Compound  Symmetry  Functional  Long-wavelength refractive index  ion-clamped dielectric constant  Index of refraction at 589 nm  Δn(λ → ∞)  Birefringence Δn at 589 nm  Direct-transition absorption onset at α = 1 × 10⁴ cm⁻¹ [eV]
tetragonal TlBaUSe₄  I4mm  r2SCAN+rVV10 shifted to the HSE06 gap  2.70  7.27  3.75  0.117  0.612  1.71